compound; symmetry; functional; cell volume per atom [Å3/atom]
BiMnO3; Pnma; DFT (r2SCAN); 11.9
ScGaNb2O8; P-1, triclinic; MACE-MPA-0 (machine-learned potential); 11.6
Rb7KH2Cl2Br4; Cm, monoclinic; DFT (PBEsol); 35.2
Bi4Sb2Se4S2Te3; P-1, triclinic; HSE06+D3; 29.8